Calculated properties

When the reaction O-H* + MoCl5 → O-MoCl4* + HCl at a full inhibitor layer of FC6H4NH2 (bound by FC6H4NH2 + OH* → C6H5NF* + H2O; 3.6 per nm²) on amorphous Al2O3 with 7.2 OH per 100 Å² of surface (1.11 nm² supercell, gas pressure 10 Pa) is calculated with transition-state theory on HSE06-D3(BJ)//r2SCAN+rVV10 (remark: not checked against measurements; from a constrained structure, not a true saddle; one patch of a glass that a learned potential made; the adsorbed precursor is ionized, so this holds only at about one per cell; the slab has a lower form; with estimated vibrations), the log10 of the forward rate constant from the adsorbed state (s⁻¹) at 400 °C is -5.6.